formula & case & method & remark & electronic energy of reaction [eV] & Gibbs free energy of reaction at 200 °C and 1 bar partial pressure of each gas [eV] & Gibbs free energy of reaction at 300 °C and 1 bar partial pressure of each gas [eV] & Gibbs free energy of reaction at 400 °C and 1 bar partial pressure of each gas [eV] \\
\hline
reaction Ni(tmeda)Cl2(g) + 2 SiH3N(CH3)2(g) → NiSi(s) + tmeda(g) + 2 CH3NCH2(g) + SiCl2(g) + 4 H2(g) & tmeda: tetramethylethylenediamine & RPBE//rev-vdW-DF2 & this method missed its lab check, putting depositions too far uphill & 1.68 & -2.21 & -2.88 & -3.57 \\
reaction 4 RuAl(s) + RuH2(PF3)4(g) → 4 AlF3(s) + Ru2P(s) + 3 RuP(s) + H2(g) & - & rev-vdW-DF2 & this method missed its lab check, putting depositions too far uphill & -18.77 & -17.80 & -17.60 & -17.39 \\
reaction 2 Ta(CH3)3Cl2(g) + 26/7 [AlH(CH3)2]2(g) → Ta2Al(s) + 17/7 Al(CH3)3(g) + 43/14 Al(CH3)2Cl(g) + 13/14 AlH(CH3)Cl(g) + 13/2 CH4(g) & - & r2SCAN+rVV10//rev-vdW-DF2 & this method missed its lab check, putting depositions too far uphill & -4.48 & -8.79 & -9.72 & -10.64 \\
reaction Mo(CH2CHCHCH2)3(g) + 8 O2(g) → Mo(s) + CH2CHCHCH2(g) + 8 CO2(g) + 6 H2(g) & - & rev-vdW-DF2 & this method missed its lab check, putting depositions too far uphill & -32.09 & -36.55 & -37.30 & -38.07 \\
process that consumes PtF6(g) and 3 H2(g) and evolves 6 HF(g) per atom of solid platinum deposited & - & r2SCAN+rVV10//rev-vdW-DF2 & this method missed its lab check, putting depositions too far uphill & -8.78 & -9.91 & -10.22 & -10.53 \\
reaction Ir(acac)3(g) + 11/6 (CH3)3CNH2(g) → Ir(s) + 6 CH3C(CH2)OH(g) + 5/6 CH3CCH(g) + 11/6 HCN(g) & acac: acetylacetonate & optB88-vdW//rev-vdW-DF2 & this method missed its lab check, putting depositions too far uphill & 8.07 & 2.55 & 1.51 & 0.48 \\
reaction NiCp(NO)(g) + 2 SiH3N(CH3)2(g) → NiSi2(s) + CpH(g) + 2 CH3NCH2(g) + H2(g) + NH3(g) + H2O(g) & - & optB88-vdW//rev-vdW-DF2 & this method missed its lab check, putting depositions too far uphill & -1.33 & -3.18 & -3.58 & -3.97 \\
TiSi2(s) formation via TiI4(g) + 4 SiH4(g) → TiSi2(s) + 2 SiI2(g) + 8 H2(g) & - & optB88-vdW//rev-vdW-DF2 & this method missed its lab check, putting depositions too far uphill & 2.80 & -0.28 & -0.85 & -1.45 \\
the reaction Al(CH3)2Cl(g) → 1/6 Al4C3(s) + 1/3 AlCl3(s) + 3/2 CH4(g) & - & r2SCAN+rVV10//rev-vdW-DF2 & this method missed its lab check, putting depositions too far uphill & -1.42 & -1.27 & -1.24 & -1.20 \\
reaction Mo(N(CH3)2)4(g) + 2 SiH3N(CH3)2(g) → MoSi2(s) + 6 HN(CH3)2(g) & - & r2SCAN+rVV10//rev-vdW-DF2 & this method missed its lab check, putting depositions too far uphill & -3.11 & -4.63 & -5.03 & -5.42 \\
reaction Co(tmeda)Cl2(g) + 2 SiH3N(CH3)2(g) → CoSi2(s) + tmeda(g) + 2 HN(CH3)2(g) + H2(g) + 2 HCl(g) & tmeda: tetramethylethylenediamine & optB88-vdW//rev-vdW-DF2 & this method missed its lab check, putting depositions too far uphill & 0.02 & -1.68 & -2.03 & -2.37 \\
reaction 9/2 Mo(s) + CH3CH2I(g) → 2 Mo2C(s) + 1/2 MoI2(s) + 5/2 H2(g) & - & rev-vdW-DF2 & not checked against measurements & -1.21 & -2.32 & -2.45 & -2.58 \\